Simulation summary

We ran ωB97M-V//ωB97X-D3(BJ) on removal of one neutral bromine atom from gaseous GaF₂Br⁻ to leave GaF₂⁻ (remark: not checked against measurements) and found that its ΔE_diss(0 K) is 2.43 eV.
When the dissociation of gaseous PH₂(SH)⁻ into PH₂⁻ and SH is calculated with ωB97M-V//ωB97X-D3(BJ) (remark: not checked against measurements), the ΔE_diss(0 K) is 1.63 eV.